Calculated properties

ordered Si₀.₅Ge₀.₂₅Sn₀.₂₅ [P3m1], V_Sn⁰ defect (next to 4 Si), 36-atom cell
functional: DFT-LDA
theoretical energy separation between the highest filled and lowest empty states: 0.000 eV

In₅AlP₂As₄ [P3m1], C_P defect (next to 3 Al and 1 In), 1 in 8
functional: DFT (PBEsol)
theoretical energy separation between the highest filled and lowest empty states: 0.000 eV

Ir2 K3 O6 [R-3], Rb replacing K, 1 of 12 replaced
functional: r2SCAN+SOC
theoretical energy separation between the highest filled and lowest empty states: 0.000 eV

zinc-blende Si₀.₅Ge₀.₅, Zn_Si defect, 1 in 27
functional: SOGGA
remark: doubtful: the moment doesn't fit the electron count, so bands are partly filled on this k-mesh
theoretical energy separation between the highest filled and lowest empty states: 0.000 eV

laitakarite (Bi₄Se₃)
functional: HSE06+D3(BJ)
theoretical energy separation between the highest filled and lowest empty states: 0.025 eV

CdHg5SeTe5 [P1]
functional: DFT (PBEsol)
theoretical energy separation between the highest filled and lowest empty states: 0.000 eV

CaAsSe3 [P1], Cl substituting for Se (site 4 of 6), 1 in 18
functional: DFT-LDA
theoretical energy separation between the highest filled and lowest empty states: 0.000 eV

Cd₇ZnS₇Te [R3m]
functional: PBEsol+D3
theoretical energy separation between the highest filled and lowest empty states: 0.000 eV

triclinic CaGe₂O₅, Cr_Ca defect, 1 in 4
functional: PBEsol0
theoretical energy separation between the highest filled and lowest empty states: 3.085 eV
cell spin magnetic moment: 4 μB
highest spin magnetic moment among all atomic sites: 3.329 μB

Cd₃Zn₃SeTe₅ [P1], Ag_Cd defect (site 2 of 3), 1 in 6
functional: DFT-LDA
theoretical energy separation between the highest filled and lowest empty states: 0.000 eV

MgSn₇O₈ [I4mm], Al_Sn defect (site 4 of 7), 1 in 14
functional: PBEsol+D3
theoretical energy separation between the highest filled and lowest empty states: 0.000 eV

In₂GeTe [I4̄2d], Sb_Ge defect, 1 in 8
functional: rev-vdW-DF2
theoretical energy separation between the highest filled and lowest empty states: 0.000 eV

Ga₆P₂As₃Sb [Pmm2], Mg_Ga defect (site 1 of 4), 1 in 12
functional: WC
theoretical energy separation between the highest filled and lowest empty states: 0.000 eV

In3AlP2Sb2 [Cmm2], As substituting for Sb, 1 in 8
functional: DFT (PBEsol)
theoretical energy separation between the highest filled and lowest empty states: 0.135 eV

InAl₄BAs₆ [P3m1], Zn_In defect, 1 in 4
functional: PBE0-1/3
theoretical energy separation between the highest filled and lowest empty states: 0.000 eV

Al₇P₃As₄ [R3m], Al_As⁰ defect (site 2 of 4), 56-atom cell
functional: HSE06 hybrid DFT
theoretical energy separation between the highest filled and lowest empty states: 0.000 eV

Li₂TlBiCl₆ [R3̄], Tlᵢ⁰ defect, 30-atom cell
functional: DD-RSH-CAM
theoretical energy separation between the highest filled and lowest empty states: 2.911 eV
cell spin magnetic moment: 1 μB
highest spin magnetic moment among all atomic sites: 0.392 μB

GeCu₂O₄ [Fddd], W_Cu defect, 1 in 8
functional: HSE06 hybrid DFT
remark: doubtful
theoretical energy separation between the highest filled and lowest empty states: 0.110 eV
cell spin magnetic moment: 1 μB
highest spin magnetic moment among all atomic sites: 0.754 μB

WMoS2Te2 [R3m]
functional: DFT-LDA
theoretical energy separation between the highest filled and lowest empty states: 0.151 eV

SrP₄ [P2₁/c], V_P⁰ defect (4-fold site), 30-atom cell
functional: DSH
theoretical energy separation between the highest filled and lowest empty states: 0.720 eV
cell spin magnetic moment: 1 μB
highest spin magnetic moment among all atomic sites: 0.265 μB

Th3Sb4 [I-43d], S substituting for Sb, 1 in 16
functional: HSE06 hybrid DFT
theoretical energy separation between the highest filled and lowest empty states: 0.000 eV

Y₂GeO₅ [C2/c], Co_Ge defect, 1 in 4
functional: DD-r2SCANH
theoretical energy separation between the highest filled and lowest empty states: 4.795 eV
cell spin magnetic moment: 5 μB
highest spin magnetic moment among all atomic sites: 3.320 μB

La₃InO₆ [Cmc2₁], As_O defect (site 4 of 4), 1 in 24
functional: r2SCAN+D3(BJ)-ATM
theoretical energy separation between the highest filled and lowest empty states: 0.928 eV

CsRb₃Cd₂Sn₂ [Pm]
functional: DFT-LDA
theoretical energy separation between the highest filled and lowest empty states: 0.179 eV